Computed values

Calculations on an ordered monolayer of the thiol C4H10S (R-SH → RS* + ½ H2, R = butyl) on bare θ-TaN(0001), ending in Ta (4.48 molecules per nm², 1 per cell) with BEEF-vdW on rev-vdW-DF2 geometries (remark: not checked against measurements) yield a work function of the uncoated surface of 5.26 eV.
Calculations on an ordered monolayer of the phosphonic acid C18H39O3P (R-PO(OH)2 → RPO3H* + ½ H2, R = octadecyl) on bare Ir(111) substrate (3.93 × 10¹⁴ molecules/cm², 1 per cell) with optB88-vdW on rev-vdW-DF2 geometries (remark: not checked against measurements; noisy by about 0.05 eV) yield a work function of the uncoated surface of 5.77 eV.